{"compound": "Pd6AuCu", "space_group": "P4/mmm", "method": "MACE-MPA-0 (machine-learned potential)", "heat of formation [eV/atom]": -0.06}
{"compound": "Co3AlRu3", "space_group": "R3m", "method": "PET-OMat-S (machine-learned potential)", "remark": "not the ground state", "heat of formation [eV/atom]": 0.07}
{"compound": "Ag2CaLi2Sb2", "space_group": "R-3m", "method": "HSE06", "remark": "doubtful: it includes the strain energy of another functional's geometry", "heat of formation [eV/atom]": -0.64}
{"compound": "Ti2ZrSeS5", "space_group": "Cm", "method": "OFR2", "remark": "doubtful: it includes the strain energy of another functional's geometry", "heat of formation [eV/atom]": -1.50}
{"compound": "Fe2Sc4O", "space_group": "I4/mmm", "method": "r2SCAN", "heat of formation [eV/atom]": -0.68}
{"compound": "Ga4AlAs5", "space_group": "I-4", "method": "r2SCAN", "heat of formation [eV/atom]": -0.49}
{"compound": "ordered Mg0.5Zn0.5S0.5Se0.5", "space_group": "P2/m", "method": "PBEsol", "heat of formation [eV/atom]": -0.91}
{"compound": "In2AgNi2Co3", "space_group": "R3m", "method": "HSE06", "heat of formation [eV/atom]": -0.02}